{"compound": "HfTi₃Mn₃Ir", "space_group": "Pmmm", "method": "GGA-PBEsol", "mixing energy relative to Hf₄Mn₃Ir and Ti₄Mn₃Ir in the Pmmm structure [meV/atom]": 21.39, "Hill-averaged Poisson ratio": 0.310, "v_L (polycrystal) [km s⁻¹]": 5.571, "transverse acoustic velocity v_T in polycrystalline form [km s⁻¹]": 2.922, "Debye temperature (elastic) [K]": 405.7}